First-principles data

CoSn (P63/mmc) by r²SCAN => largest spin magnetic moment in an atom-centered sphere 1.35 Bohr magnetons, E(best non-AM order) − E(best AM order) -285 meV per magnetic atom
tetragonal Y2PtCu3Ge4 (P-4m2, No. 115) by r²SCAN => plasma frequency 4.68 eV, Fermi velocity v_F (rms) 6.69 ×10⁵ m/s, ρ_0 × λ 16.0 ×10⁻¹⁶ Ω m², lowest plasma frequency ω_p 4.19 eV, Drude plasma energy (maximum over directions) 4.90 eV, product of resistivity and electron mean free path along the most favourable axis 14.5 ×10⁻¹⁶ Ω m²
orthorhombic Sr2In3Bi3 (Pmmm, No. 47) by r2SCAN+rVV10 (remark: metallic, and in good metals electrons carry most of the heat) => ratio of bulk to shear moduli (K/G) 2.24, longitudinal speed of sound 2.86 km/s, transverse elastic wave velocity v_t 1.51 km/s, mean sound velocity v_m 1.69 km/s, Debye characteristic temperature 162 K, amorphous limit of the lattice thermal conductivity 0.34 W m-1 K-1
tetragonal Ca2FeZnN (P4/mmm, No. 123) by r²SCAN => Re(ε) at 633 nm 1.6, optical dielectric constant (imaginary part, 633 nm) 12